When intermetallic Sr2IrGa6 (space group P-3m1, #164) is calculated with DFT-r2SCAN, the ρλ figure of merit along the worst transport axis is 22.2 ×10⁻¹⁶ Ω m².

When Sc4NiBi2 (space group I4/mcm) is calculated with DFT-r2SCAN, the ρλ figure of merit along the worst transport axis is 679 ×10⁻¹⁶ Ω m².

When intermetallic LaAu3Zn4 (space group P4/mmm, #123) is calculated with DFT-r2SCAN, the ρλ figure of merit along the worst transport axis is 19.1 ×10⁻¹⁶ Ω m².

We ran DFT-r2SCAN on the barium zinc silicide Ba2Zn2Si (space group C2/m, #12) and found that its ρλ figure of merit along the worst transport axis is 72.1 ×10⁻¹⁶ Ω m² and its current spin polarisation P is -19 %.